First-principles data

According to rev-vdW-DF2, atomic Br adsorbed on Si-terminated C54-TiSi2(111) has a change in zero-point energy upon adsorption of 0.02 eV, a total net Bader charge summed over the adsorbate atoms of -0.56 e, a work function shift on adsorption at 1 adsorbate per 1.36 nm² of 0.11 eV and a maximum harmonic vibrational wavenumber of the adsorbate of 141 cm⁻¹.
According to rev-vdW-DF2, SiH4 adsorbed on Ru(10-11) (remark: some starts fell apart, so it may be short-lived) has a change in zero-point energy upon adsorption of -0.05 eV, a total net Bader charge summed over the adsorbate atoms of 0.03 e, a work function shift on adsorption at 1 adsorbate per 0.93 nm² of -0.05 eV and a maximum harmonic vibrational wavenumber of the adsorbate of 2116 cm⁻¹.
According to rev-vdW-DF2, surface-bound CH3CHCHN(CH3)CH3 on aluminum-terminated θ-CuAl2(001) has a change in zero-point energy upon adsorption of 0.03 eV, a total net Bader charge summed over the adsorbate atoms of -1.52 e, a work function shift on adsorption at 1 adsorbate per 1.46 nm² of -0.54 eV and a maximum harmonic vibrational wavenumber of the adsorbate of 3037 cm⁻¹.
According to rev-vdW-DF2, Al(CH3)F2 on Al-terminated Al3Ti(110) has a change in zero-point energy upon adsorption of 0 eV, a total net Bader charge summed over the adsorbate atoms of -1.01 e, a work function shift on adsorption at 1 adsorbate per 1.4 nm² of 0.19 eV and a maximum harmonic vibrational wavenumber of the adsorbate of 2997 cm⁻¹.
At the rev-vdW-DF2 level, cyclo[CH2CH2CH2CH2CHCH] adsorbed on Mo(111) shows a change in zero-point energy upon adsorption of -0.08 eV, a total net Bader charge summed over the adsorbate atoms of -0.77 e, a work function shift on adsorption at 1 adsorbate per 1.2 nm² of -0.69 eV and a maximum harmonic vibrational wavenumber of the adsorbate of 2972 cm⁻¹.
According to rev-vdW-DF2, CoF2 on Si-terminated CoSi2(111) (remark: some starts fell apart, so it may be short-lived) has a change in zero-point energy upon adsorption of 0.02 eV, a total net Bader charge summed over the adsorbate atoms of -1.19 e, a work function shift on adsorption at 1 adsorbate per 1.12 nm² of -0.28 eV and a maximum harmonic vibrational wavenumber of the adsorbate of 443 cm⁻¹.
At the rev-vdW-DF2 level, HI adsorbed on Si-terminated IrSi(011) (axes b < a < c) (remark: some starts fell apart, so it may be short-lived) shows a change in zero-point energy upon adsorption of 0.03 eV, a total net Bader charge summed over the adsorbate atoms of 0.08 e, a work function shift on adsorption at 1 adsorbate per 1.57 nm² of -0.24 eV and a maximum harmonic vibrational wavenumber of the adsorbate of 1961 cm⁻¹.
At the rev-vdW-DF2 level, cyclo[C(CHCH3)CHCHCHCH] adsorbed on Ir(111) shows a change in zero-point energy upon adsorption of 0.03 eV, a total net Bader charge summed over the adsorbate atoms of -0.13 e, a work function shift on adsorption at 1 adsorbate per 1.03 nm² of -1.27 eV and a maximum harmonic vibrational wavenumber of the adsorbate of 3102 cm⁻¹.
According to rev-vdW-DF2, CH3C(CH2)CH3 adsorbed on the Al/Co-terminated CoAl(110) surface has a change in zero-point energy upon adsorption of -0.01 eV, a total net Bader charge summed over the adsorbate atoms of -0.58 e, a work function shift on adsorption at 1 adsorbate per 0.91 nm² of -0.75 eV and a maximum harmonic vibrational wavenumber of the adsorbate of 2996 cm⁻¹.
According to rev-vdW-DF2, NH3 adsorbed on Mo/Si-terminated tetragonal MoSi2(110) has a change in zero-point energy upon adsorption of 0.11 eV, a total net Bader charge summed over the adsorbate atoms of 0.08 e, a work function shift on adsorption at 1 adsorbate per 1.25 nm² of -0.64 eV and a maximum harmonic vibrational wavenumber of the adsorbate of 3443 cm⁻¹.